Calculated properties

At the PBEsol on HSE06 geometries level, a defect pair of fluorine substituting for oxygen and a gallium vacancy in monoclinic gallium oxide (charge 0, spin 1, on the Ga site with 4 O at a mean 1.84 Å and the O site with 3 Ga at a mean 1.91 Å, about C1 symmetry, nucleus: Ga with 6 O at 1.92 to 2.10 Å, 1.98 Å from the atom with the most spin, mean of 2 alike) shows a C_Q(⁶⁹Ga) of 11.0 MHz and a ∫(ρ↑ − ρ↓) dV over the atom's Voronoi cell of -0.006 electrons.